- FeGeNb (space group Pnma), (010) surface plane, 7.6 Å film: HSE06 work function 4.44 eV
- Sn3TeSe3 (space group P21/m), neutral Se-on-Te antisite, 28-atom cell, from the pure elements: r2SCAN+rVV10+SOC (remark: doubtful: it includes the strain energy of another functional's geometry) E_f -0.34 eV
- CaCo2P2 (space group P4/nmm), (100) surface plane, 11.5 Å film: HSE06 (remark: doubtful: it includes the strain energy of another functional's geometry) surface energy 1.15 J m-2
- CuSe3TlZr (space group Cmcm), (110) surface plane, 3.7 Å film: PBEsol electron affinity 4.37 eV
- Br6Mn2Pb (space group C2/m), free-standing 2D crystal, 2 layers: rVV10 electron affinity 4.54 eV
- Zr4ZnInC2 (space group P-6m2): HISS DOS within ~0.4 eV of EF 0.379 states/eV per atom
- CdKP2Rb3 (space group R3m): PBEsol longitudinal wave velocity of the polycrystalline aggregate 2.979 km/s, polycrystalline shear wave velocity 1.600 km/s, ΘD (elastic) 157.9 K
- CoGaMo (space group F-43m), (110) surface plane, 11.8 Å film: r2SCAN work function 4.47 eV